r2SCAN gives OsIrB2 (space group Imm2) a formation energy per atom of -0.23 eV/atom.
Experimentally, Sr(N3)2 (Fddd) has a formation enthalpy of 8.8 kJ/mol (298 K). r2SCAN gives strontium diazide (space group I41/amd) a formation energy per atom of -0.12 eV/atom.
r2SCAN predicts that rubidium niobate (space group I4/m) has a formation energy per atom of -2.54 eV/atom.
r2SCAN+rVV10 gives NaC8 (space group P6/mmm) a formation energy per atom of 0.01 eV/atom.
r2SCAN+rVV10 predicts that Nb2CS2 (space group R-3m) has a formation energy per atom of -1.05 eV/atom.
r2SCAN gives BaLa2PdO5 (space group P4/mbm) a formation energy per atom of -2.90 eV/atom.
HSE06 gives CsMgSF (space group Cmcm) a formation energy per atom of -2.19 eV/atom.
When CuF2 (P21/c) is measured, the formation enthalpy is -539 kJ/mol (298 K). r2SCAN+rVV10 predicts that copper difluoride (space group Pna21) has a formation energy per atom of -1.84 eV/atom.